Calculated properties

LiBeScN2 (space group P3m1, trigonal) / DFT-r2SCAN / electron density-of-states effective mass: 5.00 m_e / minimum directional electron effective mass: 0.58 m_e / heaviest principal electron mass: 37.95 m_e / vertical energy gap from the conduction band edge to the next band up: 3.10 eV / DOS effective mass md* for holes: 1.29 m_e / mh* along the lightest direction: 0.54 m_e